Computed values

HSE06 run on Ag-Cu-Al compound Ag2CuAl [P2/m, no. 10], neutral copper vacancy (VCu), 32-atom supercell finished: density of states within about 0.4 eV of the Fermi level = 0.235 states/eV per atom
HSEsol run on Mo3SnS4Se4 [P3m1, no. 156], phosphorus on the sulfur site (PS) (site 2 of 4), site fraction 1/12 finished: density of states within about 0.4 eV of the Fermi level = 0.139 states/eV per atom
HSE06 run on Y8SiSe3S4 [R-3m, no. 166], neutral sulfur vacancy (VS) (site 1 of 2), 32-atom supercell finished: density of states within about 0.4 eV of the Fermi level = 0.335 states/eV per atom
PBEsol run on lanthanum manganese germanide LaMnGe [P4/nmm, no. 129], neutral germanium vacancy (VGe), 24-atom supercell finished: density of states within about 0.4 eV of the Fermi level = 1.003 states/eV per atom, spin polarisation near the Fermi level = -38.93 %, net spin moment of the cell = 15.89 μB, largest spin moment on one atom = 2.339 μB
HSE06 run on Co-Cu-Al compound Co3CuAl4 [P4/mmm, no. 123], cadmium on the aluminum site (CdAl) (13-fold site), site fraction 1/16 finished: density of states within about 0.4 eV of the Fermi level = 0.218 states/eV per atom
LDA run on nickel gold telluride Ni3Au3Te8 [R-3m, no. 166], arsenic on the gold site (AsAu) (4-fold site), site fraction 1/6 finished: density of states within about 0.4 eV of the Fermi level = 0.627 states/eV per atom
BEEF-vdW run on TiCo3 [R-3m] finished: density of states within about 0.4 eV of the Fermi level = 1.236 states/eV per atom, spin polarisation near the Fermi level = -61.70 %, largest spin moment on one atom = 1.185 μB
PBEsol run on niobium sulfide Nb3S4 [P63/m, no. 176], ruthenium on the niobium site (RuNb), site fraction 1/12 finished: density of states within about 0.4 eV of the Fermi level = 0.400 states/eV per atom
PBEsol run on Ba-Mg-Au compound BaMg2Au [R3m, no. 160], cadmium on the gold site (CdAu), site fraction 1/8 finished: density of states within about 0.4 eV of the Fermi level = 0.716 states/eV per atom
optB88-vdW run on Pd-Cu compound PdCu5 [Cmmm, no. 65] finished: density of states within about 0.4 eV of the Fermi level = 0.297 states/eV per atom
optB88-vdW run on Ca-Ag-In-Ga compound Ca4Ag2InGa [R-3m, no. 166], mercury on the gallium site (HgGa), site fraction 1/4 finished: density of states within about 0.4 eV of the Fermi level = 0.644 states/eV per atom
AM05 run on molybdenum cobalt nickel silicide MoCoNi2Si5 [I-4m2, no. 119] finished: density of states within about 0.4 eV of the Fermi level = 0.456 states/eV per atom